First-principles data

Calculations on Mo(110) with adsorbed HfI4 and no other surface species or termination layer (adsorbed as the whole molecule, 0.89 per square nanometre) with r2SCAN+rVV10 (remark: partly dissociated, with a bond stretched by over 18%) yield a slab deformation energy of 0.30 eV, an adsorbate preparation energy of 3.90 eV, an interaction energy between the deformed adsorbate and the deformed surface of -9.87 eV, a nonlocal dispersion contribution to the adsorption energy of -1.21 eV, a change in vibrational zero-point energy (ZPE) due to adsorption of 0.01 eV and an ω_max of the adsorbate (harmonic) of 221 cm⁻¹.
With ωB97M-V//ωB97X-D3(BJ), we obtain for gaseous AlMe2Ph (name: dimethyl(phenyl)aluminium) a change in cation energy upon geometry optimization from the neutral structure of -0.37 eV.
Calculations on a Ga atom (neighbours O at 1.82, 1.88 and 1.91 Å; H at 1.55 Å; nearest metal Zn at 2.96 Å; 1.55 Å from the defect) at an O vacancy holding one H (charge -1; as H on metal; the missing O was bonded to 2 In and 1 Ga; nearest metals Ga at 1.7 Å, In at 2.6 Å, Ga at 3.2 Å, Zn at 3.3 Å and In at 3.5 Å) in a-InGaZnO4 at a low density of 4.75 g/cm³ with HSE06 on r2SCAN geometries (remark: such values missed their lab check; a learned potential made the glass; it may ionize in a larger cell; metals trap two of the electrons, and in HSE06 such forms are almost never as stable as charge +1) yield a C_Q(⁷¹Ga) of -27.8 MHz and a quadrupolar asymmetry of 0.09.
With r2SCAN on HSE06 geometries, we obtain for Sn on Si's site next to a vacancy of Si in diamond cubic Si [Fd-3m] (charge 0, spin 1, about D3d symmetry, nucleus: Si with 4 Si at 2.36 to 2.39 Å, 3.92 Å from the atom with the most spin, mean of 6 alike) (remark: the ground state is unsure; the isotropic part lacks core polarization) a Si-29 contact hyperfine constant of -4.77 MHz and a ²⁹Si anisotropic HFCC A_aniso (A∥ = A_iso + 2A_aniso) of -0.96 MHz.
With RPBE, we obtain for CO adsorbed on bare θ-TaN(0001), ending in Ta (adsorbed as the whole molecule, 1.12 per square nanometre) (remark: the surface is metastable, as it has a lower form) a shortest bond from adsorbate C to surface Ta of 2.01 angstrom.
Calculations on an O atom (bonded to 1 In and 3 Zn; 3.60 Å from the defect) at interstitial H (charge -1; as a hydroxyl; nearest metals Zn at 2.4 Å, Zn at 2.5 Å, Zn at 2.5 Å, Ga at 2.7 Å and In at 2.8 Å) in amorphous In-Ga-Zn oxide (In:Ga:Zn = 5:1:6) with r2SCAN meta-GGA (remark: such values missed their lab check; a learned potential made the glass; it may ionize in a larger cell; metals trap two of the electrons, and in HSE06 such forms are almost never as stable as charge +1; includes a lasting rearrangement of the glass) yield a ¹⁷O C_Q of 1.68 MHz and a quadrupolar asymmetry of 0.27.
Calculations on an O atom (bonded to 4 Zn; 3.35 Å from the defect) at an O vacancy holding one H (charge +1; as H on metal; the missing O was bonded to 1 Ga and 3 Zn; nearest metals Ga at 1.8 Å, Zn at 1.9 Å, Zn at 2.4 Å, Zn at 3.0 Å and Zn at 3.2 Å) in amorphous Ga-Zn-O with Ga:Zn = 1:2 with HSE06 on r2SCAN geometries (remark: such values missed their lab check; a learned potential made the glass) yield a ¹⁷O C_Q of 3.58 MHz.
With transition-state theory on optB88-vdW//r2SCAN+rVV10, we obtain for the reaction [C4H10O3P]H* + Hf(NEtMe)4 → [C4H10O3P]Hf(NEtMe)3* + HNEtMe (Hf(NEtMe)4 = tetrakis(ethylmethylamido)hafnium) at a full inhibitor layer of butylphosphonic acid (bound by BuPO3H2 → PC4H10O3* + ½ H2; 5.7 per nm²), less one molecule per cell, on Ru (0001), bare (1.57 nm² periodic slab, gas held at 10 Pa) (remark: not checked against measurements; a higher saddle may lie on the way; from a constrained structure, not a true saddle; the reference layer relaxed to a lower form; with estimated vibrations) an Arrhenius activation energy of the reaction from the adsorbed state at 250 °C of 1.77 eV, a log k (base 10, k in s⁻¹) for the surface reaction from the adsorbed state at 250 °C of -7.3 and a log10 of the reactive sticking probability at 250 °C of -19.7.
With r2SCAN meta-GGA, we obtain for cleavage on the (110) plane of TaAl3 [I4/mmm] (D022 structure, cut between atomic planes 1.36 Å apart, with Al outermost on one side and Ta and Al on the other) an energy per unit area to pull the two half-crystals rigidly apart by 0.15 Å of 0.133 J/m², an energy per unit area to pull the two half-crystals rigidly apart by 0.3 Å of 0.457 J/m², an energy per unit area to pull the two half-crystals rigidly apart by 0.45 Å of 0.887 J/m², an energy per unit area to pull the two half-crystals rigidly apart by 0.6 Å of 1.364 J/m², an energy per unit area to pull the two half-crystals rigidly apart by 0.8 Å of 2.006 J/m² and an energy per unit area to pull the two half-crystals rigidly apart by 1.05 Å of 2.714 J/m².
With r2SCAN+rVV10 on rescaled rev-vdW-DF2 geometries, we obtain for Cu in place of one Co atom 3.8 Å below the Co/Si-terminated CoSi2(110) surface (remark: the same calculation in rev-vdW-DF2 missed its lab check on pure metals) a Cu-for-Co substitutional energy E_subst (reference states: pure solid Cu, pure ferromagnetic solid Co) of 1.24 eV.
Calculations on the gas-phase abstraction Ru(cymene)(tmm) + OH → Ru(cyclo[C(CH(CH2)(CH3))CHCHC(CH3)CHCH])(tmm) + H2O (cymene: p-cymene, tmm: trimethylenemethane) with r2SCAN-D4//ωB97X-D3(BJ) (remark: the same calculation in ωB97M-V missed its lab check on activation energies) yield an enthalpy of activation at 298 K (doublet pathway, from separated reactants) of -29.5 kJ mol⁻¹.
With transition-state theory on r2SCAN+rVV10, we obtain for the reaction O-H* + HfCl4 → O-HfCl3* + HCl at a full inhibitor layer of CF3COOH (bound by CF3COOH + OH* → C2O2F3* + H2O; 3.4 per nm²) on amorphous SiO2 film surface with an areal OH density of 4.1/nm² (1.45 nm² periodic slab, gas held at 10 Pa) (remark: not checked against measurements; one patch of a glass that a learned potential made; the slab has a lower form; with estimated vibrations) a base-10 logarithm of the per-site net rate in s⁻¹ at 150 °C, assuming no competing reactions of -6.8, a base-10 logarithm of the per-site net rate in s⁻¹ at 250 °C, assuming no competing reactions of -5.7 and a base-10 logarithm of the per-site net rate in s⁻¹ at 350 °C, assuming no competing reactions of -4.9.
Calculations on an isolated slab with 6 metal-atom layers built from bulk non-polar Pbcn HfO2 in the (100) orientation (H2O adsorbed on both surfaces at 1 per 30 Å² each, indexed to lattice parameters 4.9, 5.7 and 5.2 Å) with one-shot HSE06 on r2SCAN+rVV10 orbitals and geometries (remark: not checked against measurements; sensitive to the arrangement of H) yield an ionization potential change ΔI compared with the bare slab (bulk valence band top to vacuum level, both faces averaged) of -0.61 eV.
Calculations on a lone Cu adatom on an Al-doped Cu(100) surface (1/4 of top-layer sites substituted) with transition-state theory on r2SCAN+rVV10 (remark: not checked against measurements; the added element's arrangement is assumed; the prefactor is assumed, and may be tenfold off) yield an adatom-surface atom exchange rate per path at 25 °C of 0.00047 s⁻¹, an adatom-surface atom exchange rate per path at 100 °C of 0.74 s⁻¹, an adatom-surface atom exchange rate per path at 250 °C of 3200 s⁻¹ and an adatom-surface atom exchange rate per path at 400 °C of 340000 s⁻¹.
Calculations on the fcc-Au Σ13 symmetric tilt GB with boundary plane (431) and misorientation axis [-111] with r2SCAN + Landauer transport (remark: this method missed its lab check) yield a resistance-area product of 0.163 fΩ m², a mean electron reflection probability of 12.6 % and a G/A (Landauer) of 0.7771 ×10¹⁵ S/m².
Calculations on dissociative ionization of gaseous CClBrI2 into CClI2 + Br⁺ + 2 e⁻ by electron impact with r2SCAN-D4//ωB97X-D3(BJ) yield a minimum energy thermochemically required for the reaction at 0 K of 13.83 eV.